aqueous Si-O hydrolysis of low-k OSG (cluster model Si(CH3)(OH)2-OSiH3), 2 additional explicit water molecules, pure water, associative mechanism; LC-ωPBE-D3(BJ)/SMD//B3LYP-D4 (remark: this method missed its lab check); Gibbs free energy of activation ΔG‡ at 25 °C for the greatest climb from the reactants or any previously reached minimum 115.9 kJ mol⁻¹; log10(k_Eyring/s⁻¹) per bond at 25 °C in pure water -7.5
aqueous Si-Ge scission with HF2⁻ as the etching species (SiF3-Ge(GeH3)3 cluster for SiGe), microsolvated by 3 extra waters, 1 mol/L etchant, associative route; LC-ωPBE-D3(BJ)/SMD//B3LYP-D4 (remark: this method missed its lab check; rough, as its top isn't a saddle; ωB97M-V's barriers for Ge and SiGe are far above those from measured etch rates); Gibbs free energy of activation ΔG‡ at 25 °C for the greatest climb from the reactants or any previously reached minimum 39.3 kJ mol⁻¹; log10(k_Eyring/s⁻¹) per bond at 25 °C with 1 mol/L etchant 5.9
aqueous cleavage of the Si-B bond of Si(OH)3-BH3⁻ (a cluster model of boron-doped silicon) by F⁻, 3 further explicit waters, etchant at 1 mol/L, a second alternative to the lowest path found, dissociative path; DLPNO-CCSD(T)/CBS//B3LYP-D4 plus ωB97M-V/SMD solvation (remark: this method missed its lab check; continuum solvation is poor at so high a charge); Gibbs free energy of activation ΔG‡ at 25 °C for the greatest climb from the reactants or any previously reached minimum 157.8 kJ mol⁻¹
Si-N bond scission by aqueous HF in SiF3-NHSiH3 (a model cluster for Si3N4), microsolvated by 4 extra waters, 1 mol/L etchant, associative route; PBE0-D3(BJ)/SMD//B3LYP-D4 (remark: this method missed its lab check; ωB97M-V's Si-N barriers are far below those from measured etch rates); Gibbs free energy of activation ΔG‡ at 25 °C for the greatest climb from the reactants or any previously reached minimum 40.8 kJ mol⁻¹; log10(k_Eyring/s⁻¹) per bond at 25 °C with 1 mol/L etchant 5.6
aqueous Si-N scission with HF2⁻ as the etching species (SiF3-NHCH3 cluster for SiCN), 3 additional explicit water molecules, 1 M etchant, associative pathway, not the lowest path found; ωB97M-V/C-PCM//B3LYP-D4 (remark: this method missed its lab check; ωB97M-V's Si-N barriers are far below those from measured etch rates); Gibbs free energy of activation ΔG‡ at 25 °C for the greatest climb from the reactants or any previously reached minimum 52.7 kJ mol⁻¹
neutral Si–N hydrolysis of Si(OH)3-NHSi(NH2)3 (Si3N4 cluster model) in water, 3 additional explicit water molecules, pure water, associative mechanism; ωB97M-V/SMD//B3LYP-D4 (remark: this method missed its lab check; ωB97M-V's Si-N barriers are far below those from measured etch rates); Gibbs free energy of activation ΔG‡ at 25 °C for the greatest climb from the reactants or any previously reached minimum 79.1 kJ mol⁻¹; log10(k_Eyring/s⁻¹) per bond at 25 °C in pure water -1.1
Si-N bond scission by aqueous H3PO4 in Si(NH2)3-NH2 (a model cluster for Si3N4), associative path, 1 extra explicit water, 1 M etchant; PBE0-D3(BJ)/SMD//B3LYP-D4 (remark: this method missed its lab check; ωB97M-V's Si-N barriers are far below those from measured etch rates); Gibbs free energy of activation ΔG‡ at 25 °C for the greatest climb from the reactants or any previously reached minimum 43.6 kJ mol⁻¹; log10(k_Eyring/s⁻¹) per bond at 25 °C with 1 mol/L etchant 5.2
reaction Si(OH)3-OSn(OH)3 + H3PO4 (aqueous Si–O cleavage, Sn silicate cluster model), microsolvated by 3 extra waters, 1 mol/L etchant, associative route; ωB97M-V/C-PCM//B3LYP-D4 (remark: this method missed its lab check; the metal has fewer neighbors than in many solids, so may react far more easily than its film; the metal may hold too few waters; forms with a further bridge, which can be much lower, were left out); Gibbs free energy of activation ΔG‡ at 25 °C for the greatest climb from the reactants or any previously reached minimum 62.2 kJ mol⁻¹; log10(k_Eyring/s⁻¹) per bond at 25 °C with 1 mol/L etchant 1.9
Si-N cleavage reaction in silicon nitride wet etching by aqueous H2PO4⁻ (model cluster Si(NHSiH3)2(NH2)-NH2), microsolvated by 3 extra waters, 1 mol/L etchant, associative route; LC-ωPBE-D3(BJ)/SMD//B3LYP-D4 (remark: this method missed its lab check; ωB97M-V's Si-N barriers are far below those from measured etch rates); Gibbs free energy of activation ΔG‡ at 25 °C for the greatest climb from the reactants or any previously reached minimum 25.5 kJ mol⁻¹; log10(k_Eyring/s⁻¹) per bond at 25 °C with 1 mol/L etchant 8.3
wet-etch step in which aqueous NH2O⁻ breaks the SiHF-Si bond on a Si(100)-like edge of the H-capped Si10 cage, microsolvated by 3 extra waters, 1 mol/L etchant, associative route; r2SCAN-D4/SMD//B3LYP-D4 (remark: this method missed its lab check; another path, with a much lower barrier, may be taken instead); Gibbs free energy of activation ΔG‡ at 25 °C for the greatest climb from the reactants or any previously reached minimum 40.8 kJ mol⁻¹; log10(k_Eyring/s⁻¹) per bond at 25 °C with 1 mol/L etchant 5.6
Si-N cleavage reaction in silicon nitride wet etching by aqueous OH⁻ (model cluster SiF3-NHSiH3), microsolvated by 4 extra waters, 1 mol/L etchant, associative route; LC-ωPBE-D3(BJ)/SMD//B3LYP-D4 (remark: this method missed its lab check; ωB97M-V's Si-N barriers are far below those from measured etch rates); Gibbs free energy of activation ΔG‡ at 25 °C for the greatest climb from the reactants or any previously reached minimum 54.5 kJ mol⁻¹; log10(k_Eyring/s⁻¹) per bond at 25 °C with 1 mol/L etchant 3.2
the aqueous oxidation of the Ge-Ge bond of Ge(OH)2F-GeH3 (a cluster model of germanium) by peracetic acid, 3 further explicit waters, etchant at 1 mol/L, multistep oxidation; ωB97M-V/SMD//B3LYP-D4 (remark: this method missed its lab check; probably too high, as this functional overestimates saddles with a long O-O bond; ωB97M-V's barriers for Ge and SiGe are far above those from measured etch rates); Gibbs free energy of activation ΔG‡ at 25 °C for the greatest climb from the reactants or any previously reached minimum 108.5 kJ mol⁻¹; log10(k_Eyring/s⁻¹) per bond at 25 °C with 1 mol/L etchant -6.2; log_10 of the second-order transition-state theory rate constant per bond in M⁻¹ s⁻¹ (25 °C, dilute limit) -6.2
the aqueous oxidation of the Ge-H bond of Ge(SiH3)(OH)2-H (a cluster model of SiGe) by H2O2, 3 further explicit waters, etchant at 1 mol/L, an alternative to the lowest path found, one-step oxidation; LC-ωPBE-D3(BJ)/SMD//B3LYP-D4 (remark: this method missed its lab check; ωB97M-V's barriers for Ge and SiGe are far above those from measured etch rates); Gibbs free energy of activation ΔG‡ at 25 °C for the greatest climb from the reactants or any previously reached minimum 188.4 kJ mol⁻¹
the aqueous cleavage of the Si-N bond of Si(CH2SiH3)(OH)2-NHSiH3 (a cluster model of SiCN) by H3PO4 with H3O⁺, 3 further explicit waters, etchant at 1 mol/L, its parts already together, associative path; ωB97M-V/C-PCM//B3LYP-D4 (remark: this method missed its lab check; ωB97M-V's Si-N barriers are far below those from measured etch rates); Gibbs free energy of activation ΔG‡ at 25 °C for the greatest climb from the reactants or any previously reached minimum 51.0 kJ mol⁻¹; lg(k/s⁻¹) per bond from Eyring theory at 25 °C and c(preassociated etchant) = 1 mol/L 3.9
the aqueous cleavage of the Si-O bond of SiF3-OSiH3 (a cluster model of SiO2) by HF, 1 further explicit water, etchant at 1 mol/L, associative path; LC-ωPBE-D3(BJ)/SMD//B3LYP-D4 (remark: this method missed its lab check); Gibbs free energy of activation ΔG‡ at 25 °C for the greatest climb from the reactants or any previously reached minimum 63.7 kJ mol⁻¹; log10(k_Eyring/s⁻¹) per bond at 25 °C with 1 mol/L etchant 1.6
the aqueous cleavage of the Ge-H bond of GeH2(GeH3)-H (a cluster model of germanium) by F⁻ with NH4⁺, 3 further explicit waters, etchant at 1 mol/L, its parts already together, direct path with no adduct; ωB97M-V/C-PCM//B3LYP-D4 (remark: this method missed its lab check; ωB97M-V's barriers for Ge and SiGe are far above those from measured etch rates); Gibbs free energy of activation ΔG‡ at 25 °C for the greatest climb from the reactants or any previously reached minimum 153.8 kJ mol⁻¹; lg(k/s⁻¹) per bond from Eyring theory at 25 °C and c(preassociated etchant) = 1 mol/L -14.2